Computed values

We ran GGA-PBEsol on NiCoRuSi6 (P3m1, trigonal) (+1.5% (10-10) biaxial strain) and found that its calculated band-gap energy is 0.00 eV.
When TiVMoN3 (P3m1) is calculated with SevenNet-0 (machine-learned potential), the single-crystal elastic constant C44 is 95.37 GPa.
When VGaRb4F12 (P-3m1, trigonal) (uniaxially strained by -1.5% along [0001]) is calculated with GGA-PBEsol, the wavenumber of the lowest-lying optical phonon at the Brillouin zone centre (negative if imaginary) is 38.39 cm-1.
We ran GGA-PBEsol on RuMoWTa (F-43m, cubic) and found that its B0 is 287 GPa.
We ran GGA-PBEsol on Co3Pt3Nb2 (P-4m2, tetragonal) and found that its volume is 13.6 Å3/atom.
We ran DFT-LDA on GeSiC (Imm2, orthorhombic) (+2% (001) biaxial strain) and found that its near-Fermi-level density of states (DOS, window half-width ≈ 0.2 eV) is 0.050 states/eV per atom.
When MnPS3 (manganese phosphorus trisulfide) (C2/m, monoclinic) is calculated with rev-vdW-DF2, the shortest P nearest-neighbour distance is 2.044 Å and the distance from P to its farthest first-shell neighbor is 2.210 Å.
When Pt2MoSi3 (Pmc21, orthorhombic) (uniaxially strained by -2.25% along [001]) is calculated with GGA-PBE, the distance from Si to its farthest first-shell neighbor is 2.704 Å and the ⟨ε⊥⟩ is 0.581 %.
When InLiCs2Cl6 (Fm-3m, cubic) is calculated with GGA-PBE, the volumetric mass density is 3.459 g/cm³, the mean nearest-neighbor separation is 2.804 Å, the cell length a is 10.48 Å and the average of the 6 shortest interatomic distances from the In site is 2.564 Å.
When PbGePBr (Pmn21, orthorhombic) (-2% (010) biaxial strain) is calculated with HSE06@PBE, the calculated band-gap energy is 0.63 eV.
When TaPtSe4 (C2/m) (at 1 GPa) is calculated with DFT-LDA, the volume is 21.0 Å3/atom.
We ran DFT-LDA on ordered Sn0.5Ge0.5Se (Pmc21, orthorhombic) and found that its calculated band-gap energy is 0.59 eV.
When Sc2AlN3 (P-3m1, trigonal) is calculated with GGA-PBE, the B0 is 211 GPa.
When ordered PbZr0.6Ti0.4O3 (Cm, monoclinic) (uniaxially strained by +2% along [100]) is calculated with GGA-PBEsol, the volume is 13.7 Å3/atom.
When Rb3RuF6 (I4/mmm) is calculated with GGA-PBEsol, the magnetic moment is 0.10 Bohr magnetons per atom.
When ordered Ti0.5Hf0.5O2 (Cmmm, orthorhombic) is calculated with MACE-MPA-0+D3(BJ) (machine-learned potential), the volume is 11.5 Å3/atom.